First-principles data

## a-In-Ga-O (cation ratio In:Ga = 2:1), O atom (bonded to 2 In and 1 Ga at 1.83 to 2.20 Å), pristine structure from quench run 3
r2SCAN with semicore states results
remark: such values missed their lab check; a learned potential made the glass; the sign means little, as η is near 1
quadrupole coupling C_Q of ¹⁷O: -4.44 MHz

## surface-hydroxylated m-ZrO₂(1̄11) (4.5 OH_br/nm²), C atom (bonded to 3 H and N; one of 4 alike) of intact adsorbed Hf(NEtMe)4, adsorbate coverage of 0.75 per nm²
r2SCAN ΔSCF on r2SCAN+rVV10 geometries results
remark: its lab check passed, but had no case like this; at best metastable, as a reacted form is lower; a bond of the surface opens
core-level C 1s binding energy (from the vacuum level of the adsorbate-free surface, calibrated to one measured line): 289.58 eV

## dissociative step C₂H₂* → 2 CH* on the Si-terminated Mo₃Si(110) slab precovered to 11.8 N nm⁻², surface cell area 1.35 nm²
harmonic transition-state theory on rev-vdW-DF2 results
remark: this method missed its lab check on clean surfaces' barriers; the layer has a lower arrangement that the search missed; the surface itself rearranges; the layer rearranges into a lower form than its reference; may include a further rebuilding of the surface; any barrier to entering the layer is left out
log10 of the reaction probability per collision from the gas (300 °C, if the layer doesn't block it): 0.0

## clean Ir(111) surface, N atom (in C8H24N4Ta; bonded to 2 C and Ta, and to Ir of the surface; one of 2 alike) of the adsorbed product of the step Ta(NMe2)5 → Ta(NMe2)4* + NMe2*, adsorbate coverage of 0.98 per nm²
r2SCAN+rVV10 results
remark: the product may have lower forms
bond length N-C: 1.47 Å
bond length N-Ta: 2.31 Å
bond length N-Ir (to the surface): 2.13 Å
height above the adsorbate-free surface's top heavy atom: 2.3 Å

## [Ce(H₂P₂O₇)(H₂O)₇]+ in water, capped square antiprismatic, doublet, ligand bound by 2 phosphoryl O, protonated at phosphoryl O ×2; ligand, in any protonation state: pyrophosphate
ωB97M-V/SMD//B3LYP-D4 with no outer waters results
intrinsic atomic orbital charge on Ce: 1.43 e
intrinsic atomic orbital charge on the H2P2O7 ligand: -1.36 e
mean intrinsic atomic orbital charge per water ligand: 0.13 e
intrinsic atomic orbital charge on the most positive H: 0.440 e
spin population on Ce: 1.01

## 4H-SiC [P6₃mc, No. 186], nearest-neighbor V_Si–Sc_Si pair, Si(h) and Si(k) sites, total magnetization 3 μ_B (q = -2) and 2 μ_B (q = -3)
DD-r2SCAN results
remark: the same atoms are lower as another defect; the spin is unsure; the pair isn't bound at some charges; such barriers missed their lab check, and real ones can be far lower
Marcus capture barrier (electron capture at charge -2): 0.06 eV

## Ge-O bond breaking by H2O in the water-solvated GeH(SiH₃)₂-OH cluster model of SiGe, in neat water with 3 additional explicit waters, associative route
ωB97M-V/SMD//B3LYP-D4 results
remark: this method missed its lab check
gas-phase electronic part of the Gibbs energy barrier at 25 °C: 81.4 kJ/mol
continuum solvation part of the Gibbs energy barrier at 25 °C: -20.6 kJ/mol
zero-point part of the Gibbs energy barrier at 25 °C: -0.3 kJ/mol
thermal enthalpy part of the Gibbs energy barrier at 25 °C: 0.2 kJ/mol
entropic (-TΔS) part of the Gibbs energy barrier at 25 °C: 42.6 kJ/mol

## a Si dangling bond (backed by three N) with B in place of the Si near the interface of Si3N4 on the polar faces of Al0.25Ga0.75N, 5.1 Å into the amorphous Si3N4 from interface 2, the N face, (000-1), of Al0.25Ga0.75N against Si3N4
hybrid DFT (HSE06) results
remark: one site in one model
net spin moment (charge state 0): 0.00 μB
length of the B atom's shortest bond, to N (charge state 0): 1.426 Å
intrinsic atomic orbital (IAO) charge of the B atom (charge state 0): 0.40 e

## AlN, nearest-neighbor V_Al–Sc_Al pair, charge -1, spin 1, about Cs symmetry, nucleus: N with 3 Al at 1.87 to 1.89 Å, with the most spin, mean of 2 alike
hybrid DFT (HSE06) results
principal ¹⁴N hyperfine value (smallest in size): -3.20 MHz
principal ¹⁴N hyperfine value (middle in size): -3.36 MHz
principal ¹⁴N hyperfine value (largest in size): 51.8 MHz
core-polarization part of the isotropic ¹⁴N hyperfine coupling: -18.2 MHz

## hydroxylated (101) face of α-cristobalite SiO₂ with 4.9 OH nm⁻² present as single silanols, band of the O-H stretch of weakly hydrogen-bonded OH bonded to Si (the higher in wavenumber of 2 such; 3 modes per cell) at the reacting site before the step Al-O-H* + HfCl4 → Al-O-HfCl3* + HCl (earlier: AlMe3 monomer binds at O-H and loses Me as CH4, then H2O replaces the grafted group's Me with OH, releasing CH4 (twice)), cell area 1.6 nm²
r2SCAN+rVV10 results
remark: such values missed their lab check in r2SCAN+rVV10
harmonic wavenumber of the band's lowest mode: 3757 cm-1
harmonic wavenumber of the band's highest mode: 3789 cm-1

## Sn-N bond-breaking reaction in wet etching of an oxidized tin nitride surface (modeled as the cluster Sn(OH)₃-NHSn(OH)₃) by aqueous OH⁻, 3 extra explicit H2O, [etchant] = 1 M, hydrolysis pathway
ωB97M-V/SMD//B3LYP-D4 results
remark: this method missed its lab check; includes the metal's uptake of water; the metal may hold too few waters; forms with a further bridge, which can be much lower, were left out
electronic energy of the reactant complex relative to the separated reactants: -253.6 kJ/mol
electronic energy of the transition state relative to the separated reactants (Sn-N breaks): -189.2 kJ/mol

## two-layer PtSSe on HfS₂ heterostructure in the AbC AcB stacking, with S-Pt-Se sequence from the bottom in the top layer, stacking listed bottom to top, anions in uppercase, layers strained to a common in-plane lattice constant
HSE06 on r2SCAN+rVV10 geometries results
remark: not checked against measurements
computed band gap: 1.7 eV

## migration of O vacancies along the (1̄01) twin boundary in the monoclinic phase of HfO₂, in the 0 charge state
DFT (r2SCAN) results
remark: this method missed its lab check
migration barrier (along [-10-1]): 1.80 eV

## product complex of the gas-phase abstraction Pt(MeCp)(CH3)3 + O → Pt(cyclo[C(CH2)CHCHCHCH])(CH3)3 + OH, triplet state
ωB97M-V//ωB97X-D3(BJ) results
remark: not checked against measurements
enthalpy at 298 K relative to the separated reactants: -57.0 kJ/mol

## reaction RuCp2* → Ru(Cp)* + (Cp)* on Ru(10-15) precovered with 8.9 CO per nm², surface cell area 1.69 nm²
rev-vdW-DF2 results
remark: this method missed its lab check on clean surfaces' barriers; the saddle has no imaginary mode on a rigid slab
energy of the transition state less that on the clean surface, both relative to the gas: 2.58 eV

## (Al,Ta)-codoped Hf₀.₅Zr₀.₅O₂ in the non-polar Pbcn phase, with Al on 6.25% and Ta on 6.25% of cation sites, in-plane lattice fixed to the polar phase's (001) plane at 0% biaxial strain, most stable orientation of this phase, one Hf₁₄Zr₁₄Al₂Ta₂O₆₄ special quasirandom structure
DFT (r2SCAN) results
remark: not checked against measurements
computed band gap (counting any defect levels): 4.4 eV

## (Sr, Sn) co-doped layered hexagonal GaN with 4.17% Sr and 4.17% Sn on the cation sites, layers held flat, relaxed lattice parameters and positions (zero stress), one Ga₄₄Sr₂Sn₂N₄₈ SQS, no configurational averaging
DFT (LDA) results
remark: not checked against measurements
lattice constant a: 3.333 Å
lattice constant c: 4.694 Å

## Br transfer to the surface (TaBr₅* → TaBr₄* + Br*) on the Si-terminated TaSi₂(101̄2) slab with a preadsorbed Cl layer of 7.9 atoms nm⁻², surface cell area 1.53 nm²
harmonic transition-state theory on rev-vdW-DF2 results
remark: this method missed its lab check on clean surfaces' barriers; the surface itself rearranges; counts from the reactant's rearranged layer; the top may be too high, as its layer is in a higher form than the reactant's; may include a further rebuilding of the surface; may be too fast, as any rise to the separated fragments isn't counted
log10 of the reaction probability per collision from the gas (300 °C, if the layer doesn't block it): -11.3

## Mo monomer on Cu(111) with a quarter of the first-layer atoms replaced by W
DFT-PBEsol results
remark: the adatom is metastable, as it's lower once it enters or rearranges the surface; functionals disagree on its spin; the added element's arrangement is assumed
energy change on exchange with a surface atom: -1.737 eV

## orthorhombic Ta₃N₅, Rh_Ta, 8f Wyckoff site, 6 N neighbours, mean distance 2.09 Å
hybrid DFT (HSE06) results
remark: less sure for a partly filled d or f shell; a charge may not be stable; an unsure finite-size correction
transition level above valence band (+5/+4): 0.19 eV
transition level below conduction band (+5/+4): 2.08 eV

## S-covered Rh(111) at a coverage of 16.1 S atoms/nm², starting from the clean surface, 0.75 nm² surface cell
r2SCAN+rVV10 results
remark: a rebuilt layer, which a real surface needn't reach; r2SCAN+rVV10's magnetism here may be an artefact; this method missed its lab check on level shifts
work function: 5.20 eV
change in work function from the unmodified surface: -0.04 eV

## CoSi₂ [Fm3̄m, No. 225], cleavage along a (111) plane doped with Hf at Co sites, fluorite lattice, Hf sheet at 2.05 per nm² = 1 per 4 2D primitive cells, neutral cell, interplanar spacing at the cut 1.53 Å, Si termination on both cleaved faces
DFT (r2SCAN) results
remark: not checked against measurements
change in the rigid work of separation per Hf atom (from the pure crystal's): -0.84 eV
peak traction (in rigid separation): 28.7 GPa
relative change in the peak traction (from the pure crystal's): -6.7 %

## (2×1)-reconstructed Si(100) carrying one F on every dimer atom, etch step (*Si)2(*SiF)GeF + F(g) → (*Si)(*SiF)GeF2 + *Si• (F• breaking the Ge-Si back bond, from the Ge side; Ge in place of the reacting Si atom), 1.18 nm² surface cell
HSE06-D3(BJ)//r2SCAN+rVV10 with a CCSD(T) cluster correction results
remark: not checked against measurements; its electronic state is in doubt
reaction energy (from the separated reactants to the product): -2.60 eV

## a-InGaZnO₄, initially bare, after adding HBr at 1.7 nm⁻², recoil ejection of Br from the surface, Br bonded to 1 surface Ga atom and 0.52 Å lower than the highest atom, initial velocity along the outward normal, 1.16 nm² supercell, T = 0 K
DFT (r2SCAN) results
remark: a learned potential made the glass
length of its Br-Ga bond to the surface (before the kick): 2.30 Å
Bader charge of the kicked Br (before the kick): -0.52 e
mean Bader charge of the Ga bonded to it (before the kick): 1.72 e

## surface reaction CH₃OH_ads → CH₂OH_ads + H_ads on Mo(110) with 2.9 × 10¹⁴ cm⁻² of preadsorbed (CH₃)₃CN, surface cell area 1.75 nm²
optB88-vdW//rev-vdW-DF2 results
remark: the same calculation in rev-vdW-DF2 missed its lab check on clean surfaces' barriers
activation barrier from the adsorbed reactant: 0.91 eV
reverse activation barrier from the separately adsorbed products: 1.50 eV
energy of the transition state relative to the gas-phase reactant: 0.36 eV

## orthorhombic Hf0.5Zr0.5O2(100) on amorphous SiO2, O atom (bonded to 1 Si at 1.59 Å and 1 Hf at 2.03 Å with an angle of 119°; 2.6 Å from the defect's centre; 1.1 Å into the amorphous SiO2 from the interface) at an O vacancy with added N (charge +1; 0.6 Å into the orthorhombic Hf0.5Zr0.5O2 from the interface) in a stack
HSE06 ΔSCF results
remark: atoms' shifts narrowly missed their lab check; one small model of the interface; the alloy is an ordered stand-in; includes a wider rearrangement of the stack
core-level O 1s binding-energy shift (relative to the same atom without the defect): 0.26 eV

## the reaction Ni(acac)2* → Ni(CH3C(O)CHC(CH2)O)(acac)* + H* on Ni/Si-terminated NiSi(010) (axes b < a < c), acac: acetylacetonate
RPBE//rev-vdW-DF2 results
remark: the barrier may be far too high, as the path may not begin at the reactant's lowest pose; may include a sideways shift of the top layer, which this method favours
activation barrier from the adsorbed reactant: 1.03 eV

## NH₂/NH-terminated β-Si₃N₄(0001) with 6.0 NH₂ nm⁻² and 6.0 NH nm⁻², C atom (in a molecule with no bond to the surface; bonded to 2 H, O and C) of intact adsorbed BuOH, adsorbate coverage of 0.67 per nm²
HSE06 ΔSCF on r2SCAN+rVV10 geometries results
remark: its lab check passed, but had no case like this
core-level C 1s binding energy (from the vacuum level of the adsorbate-free surface, calibrated to one measured line): 290.52 eV

## gas-phase protolysis Ir(EtCp)(CO)2 + HI → IrI(CO)2 + EtCpH, EtCpH: 1-ethylcyclopentadiene
PBE0-D3(BJ)//ωB97X-D3(BJ) results
remark: the same calculation in ωB97M-V missed its lab check on activation energies
activation enthalpy at 298 K (from separated reactants, singlet path): 76.4 kJ/mol

## InP [F4̄3m, No. 216], C_In substitutional defect at a 90° Shockley partial with In core, Burgers vector 1/6⟨112⟩, line along ⟨110⟩, glide plane (111), core structure: glide set, with the double-period reconstruction, one defect per 16.7 Å of line
HSE06 on r2SCAN geometries results
remark: not checked against measurements
most stable charge state (at the core, Fermi level 64% of the way up the gap): 2 e
most stable charge state (in the bulk, Fermi level 64% of the way up the gap): 1 e
transition level above the bulk valence band (+1/0, in the bulk): 1.07 eV
transition level above the bulk valence band (0/-1, in the bulk): 1.28 eV

## SiHCl₃ adsorbed on the clean GaAs(110) surface, coverage 0.74 per nm², reacted: split into SiHCl2 (on As) and Cl (on Ga), 1 Si-Cl bond opened
ωB97M-V//r2SCAN+rVV10 results
remark: the same calculation in r2SCAN+rVV10 missed its lab check; other products may be lower
reactive adsorption energy from the gas (negative if exothermic): -1.20 eV

## Ni2Al3 [P-3m1], interstitial I, another low site, I next to 6 Al and 4 Ni, host Al/Ni displaced off the lattice sites, 0.71 Å from the nearest ideal Al site
DFT (r2SCAN) results
remark: not checked against measurements; the lowest interstitial has a host atom off its site, which may take a high barrier to reach
relative energy (above r2SCAN's most stable site, which has I next to 6 Ni and 6 Al, host Al displaced off the lattice sites; without zero-point energy): 0.20 eV